| compound | space group | method | result |
|---|---|---|---|
| K4TlCe3Se8 | R-3m | r²SCAN+rVV10 | mean Bader basin volume (K) 21.7 Å³; mean Bader basin volume (Tl) 25.2 Å³; mean Bader basin volume (Ce) 20.9 Å³; mean Bader basin volume (Se) 39.2 Å³ |
| PdRbCsCl$_{4}$ | #47 | r²SCAN+rVV10 | mean Bader basin volume (Cs) 36.5 Å³; mean Bader basin volume (Rb) 27.1 Å³; mean Bader basin volume (Pd) 22.9 Å³; mean Bader basin volume (Cl) 31.7 Å³ |
| GaCo$_{2}$Ho$_{6}$ | #71 | r²SCAN | mean Bader basin volume (Ho) 21.8 Å³; mean Bader basin volume (Co) 23.3 Å³; mean Bader basin volume (Ga) 35.4 Å³ |
| Zn$_{2}$Ir$_{2}$Co$_{2}$ZrHf | #115 | r²SCAN | mean Bader basin volume (Hf) 12.1 Å³; mean Bader basin volume (Zr) 12.2 Å³; mean Bader basin volume (Co) 13.6 Å³; mean Bader basin volume (Ir) 21.7 Å³; mean Bader basin volume (Zn) 11.9 Å³ |
| thallium hexafluorosilicate | #225 | r²SCAN | mean Bader basin volume (Tl) 28.4 Å³; mean Bader basin volume (Si) 2.3 Å³; mean Bader basin volume (F) 14.4 Å³ |
| In$_{3}$PtY$_{4}$ | #123 | r²SCAN | mean Bader basin volume (Y) 17.4 Å³; mean Bader basin volume (Pt) 29.7 Å³; mean Bader basin volume (In) 34.1 Å³ |
| Ta$_{2}$Te$_{2}$Se | #12 | r²SCAN+rVV10 | mean Bader basin volume (Ta) 15.7 Å³; mean Bader basin volume (Te) 33.6 Å³; mean Bader basin volume (Se) 27.5 Å³ |
| ZrCu$_{2}$TeSe$_{2}$ | #12 | r²SCAN | mean Bader basin volume (Cu) 14.5 Å³; mean Bader basin volume (Zr) 14.2 Å³; mean Bader basin volume (Te) 33.1 Å³; mean Bader basin volume (Se) 32.4 Å³ |
| Fe$_{2}$Sc$_{6}$Ge | #71 | r²SCAN | mean Bader basin volume (Sc) 15.0 Å³; mean Bader basin volume (Fe) 26.8 Å³; mean Bader basin volume (Ge) 36.0 Å³ |
| Zn$_{9}$Mg$_{2}$La$_{3}$ | #71 | r²SCAN | mean Bader basin volume (La) 23.5 Å³; mean Bader basin volume (Mg) 7.4 Å³; mean Bader basin volume (Zn) 22.1 Å³ |
| AlAu$_{5}$Ca | #119 | r²SCAN | mean Bader basin volume (Ca) 13.1 Å³; mean Bader basin volume (Au) 22.1 Å³; mean Bader basin volume (Al) 8.5 Å³ |
| YMg4Pt15 | P4/mmm | r²SCAN | mean Bader basin volume (Y) 11.9 Å³; mean Bader basin volume (Mg) 4.9 Å³; mean Bader basin volume (Pt) 18.7 Å³ |
| Y$_{6}$AsTe$_{3}$Se$_{2}$ | #12 | r²SCAN+rVV10 | mean Bader basin volume (Y) 16.6 Å³; mean Bader basin volume (As) 33.7 Å³; mean Bader basin volume (Te) 40.1 Å³; mean Bader basin volume (Se) 31.9 Å³ |
| Mn2C | Pbcn | r²SCAN | mean Bader basin volume (Mn) 10.7 Å³; mean Bader basin volume (C) 10.1 Å³ |
| Ir$_{2}$Ni | #8 | r²SCAN | mean Bader basin volume (Ni) 10.1 Å³; mean Bader basin volume (Ir) 14.9 Å³ |
| EuBe2P2 | No. 164 | r²SCAN | mean Bader basin volume (Eu) 18.8 Å³; mean Bader basin volume (Be) 2.5 Å³; mean Bader basin volume (P) 29.7 Å³ |
| ordered Zr$_{1.5}$Ti$_{0.5}$Zn | #123 | r²SCAN | mean Bader basin volume (Zr) 19.1 Å³; mean Bader basin volume (Ti) 16.9 Å³; mean Bader basin volume (Zn) 20.6 Å³ |
| RhPd8Ag2 | C2/m | r²SCAN | mean Bader basin volume (Rh) 14.9 Å³; mean Bader basin volume (Pd) 15.4 Å³; mean Bader basin volume (Ag) 15.2 Å³ |
| CsK2B4PO10 | P-1 | r²SCAN | mean Bader basin volume (Cs) 35.5 Å³; mean Bader basin volume (K) 20.1 Å³; mean Bader basin volume (B) 1.4 Å³; mean Bader basin volume (P) 2.9 Å³; mean Bader basin volume (O) 16.3 Å³ |
| CsMgCo2Br8 | No. 2 | r²SCAN+U+rVV10 | mean Bader basin volume (Cs) 37.5 Å³; mean Bader basin volume (Mg) 6.0 Å³; mean Bader basin volume (Co) 13.6 Å³; mean Bader basin volume (Br) 35.7 Å³ |
| CaVO2(PO4) | P21/c | r²SCAN | mean Bader basin volume (Ca) 12.3 Å³; mean Bader basin volume (V) 6.5 Å³; mean Bader basin volume (P) 2.7 Å³; mean Bader basin volume (O) 14.1 Å³ |
| MgH$_{4}$C$_{4}$O$_{6}$ | #15 | r²SCAN | mean Bader basin volume (Mg) 4.6 Å³; mean Bader basin volume (H) 4.2 Å³; mean Bader basin volume (C) 5.6 Å³; mean Bader basin volume (O) 16.0 Å³ |
| RhLiNaO$_{3}$ | #12 | r²SCAN | mean Bader basin volume (Na) 7.2 Å³; mean Bader basin volume (Li) 3.2 Å³; mean Bader basin volume (Rh) 11.0 Å³; mean Bader basin volume (O) 13.0 Å³ |
| Pt$_{3}$Fe | #12 | r²SCAN | mean Bader basin volume (Fe) 10.0 Å³; mean Bader basin volume (Pt) 16.3 Å³ |